intermediate in the gas-phase ligand-exchange reaction MoI₄ + BCl₃ → MoClI₃ + BCl₂I, spin multiplicity 3, containing both old and new bonds by PBE0-D3(BJ)//ωB97X-D3(BJ) (remark: not checked against measurements) → enthalpy at 298 K relative to the separated reactants 10.9 kJ/mol
the reactant complex of the gas-phase ligand exchange Ru(Me-amd)2(CO)2 + AlCl3 → Ru(Me-amd)Cl(CO)2 + Al(Me-amd)Cl2, singlet; Me-amd: N,N'-dimethylacetamidinate by r2SCAN-D4//ωB97X-D3(BJ) (remark: not checked against measurements) → enthalpy at 298 K relative to the separated reactants -164.1 kJ/mol
intermediate in the gas-phase ligand-exchange reaction TiHBr₃ + BH₃ → TiH₂Br₂ + BH₂Br, singlet state, after bond formation but before bond cleavage by PW6B95-D3(BJ)//ωB97X-D3(BJ) (remark: not checked against measurements) → enthalpy at 298 K relative to the separated reactants -102.4 kJ/mol
the reactant complex of the gas-phase reaction Ti(N(CH3)2)4 + SiH3NHSiH3 → Ti(N(SiH3)2)(N(CH3)2)3 + HN(CH3)2, singlet; second reactant: a molecular model of an imide bridge; surface modeled: silicon nitride by r2SCAN-D4//ωB97X-D3(BJ) (remark: not checked against measurements) → enthalpy at 298 K relative to the separated reactants -29.1 kJ/mol
reactant complex of the gas-phase oxidative addition Ru(C2H5)Cp(CO) + PH3 → RuH(C2H5)(PH2)Cp(CO), spin-zero state by PBE0-D3(BJ)//ωB97X-D3(BJ) (remark: not checked against measurements) → enthalpy at 298 K relative to the separated reactants -116.3 kJ/mol
pre-reaction complex of the gas-phase ligand exchange SiHCl(CH₃)₂ + BH₃ → SiH₂ClCH₃ + BH₂CH₃, spin-zero state by PBE0-D3(BJ)//ωB97X-D3(BJ) (remark: not checked against measurements) → enthalpy at 298 K relative to the separated reactants -81.1 kJ/mol
product complex of the gas-phase ligand exchange Rh(C2H4)2(acac) + AlCl3 → Rh(C2H4)2Cl + Al(acac)Cl2, singlet; acac: acetylacetonate by PBE0-D3(BJ)//ωB97X-D3(BJ) (remark: not checked against measurements) → enthalpy at 298 K relative to the separated reactants -187.6 kJ/mol
prereactive complex in the gas-phase abstraction reaction of ReF₆ with CH₃ forming ReF₅ and CH₃F, triplet state by r2SCAN-D4//ωB97X-D3(BJ) (remark: not checked against measurements; strong spin-orbit coupling is left out) → enthalpy at 298 K relative to the separated reactants -7.0 kJ/mol
intermediate in the gas-phase ligand-exchange reaction TiBr₄ + Ga(CH₃)₃ → Ti(CH₃)Br₃ + Ga(CH₃)₂Br, singlet state, after bond formation but before bond cleavage by PBE0-D3(BJ)//ωB97X-D3(BJ) (remark: not checked against measurements) → enthalpy at 298 K relative to the separated reactants -2.5 kJ/mol
product complex of the gas-phase abstraction WH2Cp2 + O → WHCp2 + OH, triplet state by PBE0-D3(BJ)//ωB97X-D3(BJ) (remark: not checked against measurements; strong spin-orbit coupling is left out) → enthalpy at 298 K relative to the separated reactants -337.2 kJ/mol
the product complex of the gas-phase ligand exchange Nb(N(CH3)2)5 + Si2H6 → NbH(N(CH3)2)4 + CH3N(CH3)SiH2SiH3, singlet by PBE0-D3(BJ)//ωB97X-D3(BJ) (remark: not checked against measurements) → enthalpy at 298 K relative to the separated reactants -2.2 kJ/mol
an intermediate of the gas-phase ligand exchange VOCl3 + Al(N(CH3)2)3 → VO(N(CH3)2)Cl2 + Al(N(CH3)2)2Cl, singlet, with both the old and the new bonds by PW6B95-D3(BJ)//ωB97X-D3(BJ) (remark: not checked against measurements) → enthalpy at 298 K relative to the separated reactants -132.5 kJ/mol
product complex of the gas-phase abstraction MoH2(EtCp)2 + H → MoH(EtCp)2 + H2, spin doublet by ωB97M-V//ωB97X-D3(BJ) (remark: not checked against measurements) → enthalpy at 298 K relative to the separated reactants -156.9 kJ/mol
encounter complex of NbBr₅ and CH₃CH(CH₃)OH in the gas-phase protolysis yielding Nb(CH₃CH(CH₃)O)Br₄ and HBr, spin-zero state by r2SCAN-D4//ωB97X-D3(BJ) (remark: not checked against measurements) → enthalpy at 298 K relative to the separated reactants -79.4 kJ/mol
product complex of the gas-phase ligand exchange Ti(N(CH3)2)2Cl2 + Al(CH3)3 → Ti(N(CH3)2)(CH3)Cl2 + Al(N(CH3)2)(CH3)2, spin-zero state by ωB97M-V//ωB97X-D3(BJ) (remark: not checked against measurements) → enthalpy at 298 K relative to the separated reactants -108.0 kJ/mol
product complex of the gas-phase ligand exchange RhF6 + SiH3N(CH3)2 → Rh(N(CH3)2)F5 + SiH3F, quartet state by r2SCAN-D4//ωB97X-D3(BJ) (remark: not checked against measurements) → enthalpy at 298 K relative to the separated reactants -297.1 kJ/mol
the product complex of the gas-phase protolysis Ni(CH2CHCH2)Cp + HBr → Ni(CH2CHCH2)Br + CpH, singlet by PW6B95-D3(BJ)//ωB97X-D3(BJ) (remark: not checked against measurements) → enthalpy at 298 K relative to the separated reactants -48.4 kJ/mol
the reactant complex of the gas-phase ligand exchange WO2(CH3)Cl + Al(CH3)3 → WO2(CH3)2 + Al(CH3)2Cl, singlet by ωB97M-V//ωB97X-D3(BJ) (remark: not checked against measurements) → enthalpy at 298 K relative to the separated reactants -74.4 kJ/mol
intermediate of the gas-phase ligand exchange Rh(acac)(cod) + AlH(CH3)2 → RhH(cod) + Al(acac)(CH3)2, singlet, with both the old and the new bonds; acac: acetylacetonate, cod: 1,5-cyclooctadiene by PW6B95-D3(BJ)//ωB97X-D3(BJ) (remark: not checked against measurements) → enthalpy at 298 K relative to the separated reactants -146.7 kJ/mol
product complex of the gas-phase ligand exchange Hf(N(CH3)2)3Cp + Al(CH3)3 → Hf(N(CH3)2)2(CH3)Cp + Al(N(CH3)2)(CH3)2, spin-zero state by r2SCAN-D4//ωB97X-D3(BJ) (remark: not checked against measurements) → enthalpy at 298 K relative to the separated reactants -121.7 kJ/mol
the reactant complex of the gas-phase protolysis WO(OH)3F + H2O → WO(OH)4 + HF, singlet by PBE0-D3(BJ)//ωB97X-D3(BJ) (remark: not checked against measurements) → enthalpy at 298 K relative to the separated reactants -43.7 kJ/mol
the reactant complex of the gas-phase protolysis Ga(CH3)3 + (CH3)2NNH2 → Ga(CH3N(CH3)NH)(CH3)2 + CH4, singlet by PBE0-D3(BJ)//ωB97X-D3(BJ) (remark: not checked against measurements) → enthalpy at 298 K relative to the separated reactants -81.3 kJ/mol
reactant complex of the gas-phase reaction HfCp2Cl2 + cyclo[OSiH2OSiH2OSiH2] → Hf(OSiH2OSiH2OSiH2(cyclo[CHCHCHCHCH]))CpCl2, singlet; second reactant: a molecular model of a siloxane ring of three Si; surface modeled: silica by PW6B95-D3(BJ)//ωB97X-D3(BJ) (remark: not checked against measurements) → enthalpy at 298 K relative to the separated reactants -33.8 kJ/mol
pre-reaction complex of the gas-phase ligand exchange WO(CH₃)₃F + Al(CH₃)₃ → WO(CH₃)₄ + Al(CH₃)₂F, spin-zero state by r2SCAN-D4//ωB97X-D3(BJ) (remark: not checked against measurements) → enthalpy at 298 K relative to the separated reactants -80.8 kJ/mol
reactant adduct in the vapor-phase protolysis step AlF₂I + HI → AlFI₂ + HF, spin-zero state by ωB97M-V//ωB97X-D3(BJ) (remark: not checked against measurements) → enthalpy at 298 K relative to the separated reactants -35.0 kJ/mol
reactant complex of the gas-phase oxidative addition Rh(C2H4)Cp + HF → RhH(C2H4)CpF, spin-zero state by r2SCAN-D4//ωB97X-D3(BJ) (remark: not checked against measurements) → enthalpy at 298 K relative to the separated reactants -32.6 kJ/mol
encounter complex of the gas-phase O transfer MoBr₄ + N₂O → MoOBr₄ + N₂, triplet state by ωB97M-V//ωB97X-D3(BJ) (remark: not checked against measurements) → enthalpy at 298 K relative to the separated reactants -16.1 kJ/mol
reactant complex of the gas-phase protolysis Co(tmeda)Cl2 + CH3CH(CH3)OH → Co(CH3CH(CH3)O)(tmeda)Cl + HCl, quartet; tmeda: tetramethylethylenediamine by PW6B95-D3(BJ)//ωB97X-D3(BJ) (remark: not checked against measurements) → enthalpy at 298 K relative to the separated reactants -52.7 kJ/mol
the product complex of the gas-phase ligand exchange InH(CH3)2 + AlH3 → InH2(CH3) + AlH2(CH3), singlet by r2SCAN-D4//ωB97X-D3(BJ) (remark: not checked against measurements) → enthalpy at 298 K relative to the separated reactants -154.8 kJ/mol
product complex of the gas-phase protolysis Cu(P(CH3)3)Cp + HI → Cu(P(CH3)3)I + CpH, spin-zero state by ωB97M-V//ωB97X-D3(BJ) (remark: not checked against measurements) → enthalpy at 298 K relative to the separated reactants -122.4 kJ/mol
the product complex of the gas-phase ligand exchange NbH3F2 + AlH3 → NbH4F + AlH2F, singlet by PW6B95-D3(BJ)//ωB97X-D3(BJ) (remark: not checked against measurements) → enthalpy at 298 K relative to the separated reactants -146.2 kJ/mol
reactant complex of the gas-phase silylation MoO2(acac)2 + SiHCl3 → MoO2(SiCl3)(acac) + Hacac, singlet; Hacac: acetylacetone (enol), acac: acetylacetonate by ωB97M-V//ωB97X-D3(BJ) (remark: not checked against measurements) → enthalpy at 298 K relative to the separated reactants -27.1 kJ/mol